* Pt$_5$ZnAs (platinum zinc arsenide) (#123): r2SCAN phonon free energy at 50 K 22 meV/atom, phonon free energy at 100 K 16 meV/atom, phonon free energy at 200 K -10 meV/atom, phonon free energy at 298 K -47 meV/atom, phonon free energy at 600 K -204 meV/atom, phonon free energy at 1000 K -474 meV/atom